compound, symmetry, case, theory, strain normal to the (001) plane [%]
ZnSiN2, "I-42d, no. 122", +2.4% biaxial strain in the (001) plane, r²SCAN, -2.719
RhLaAs, "I4_1md, no. 109", -2.25% biaxial strain in the (001) plane, r²SCAN, 2.740